DFT results

With r²SCAN, we obtain for melt-quenched amorphous Hf$_{21.5}$La$_{7.6}$Zr$_{5.5}$O$_{65.4}$ (remark: a learned potential made the glass) a zero-frequency dielectric constant of 22.1. Calculations on melt-quenched amorphous germanium-tellurium-selenium (36 at.% Ge, 35 at.% Te and 29 at.% Se) with r²SCAN (remark: a learned potential made the glass) yield a zero-frequency dielectric constant of 16.9. Calculations on melt-quenched amorphous Al$_{23}$Hf$_{18.1}$O$_{35.3}$N$_{23.6}$ with r2SCAN with HSE06's shift (remark: a learned potential made the glass) yield a calculated Tauc gap of 4.03 eV and a refractive index n at λ = 633 nm of 2.115. With r2SCAN with HSE06's shift, we obtain for melt-quenched amorphous germanium-silicon-selenium (36 at.% Ge, 14 at.% Si and 50 at.% Se) (remark: a learned potential made the glass; this method failed a lab check: Tauc gap, between like materials) a calculated Tauc gap of 1.09 eV.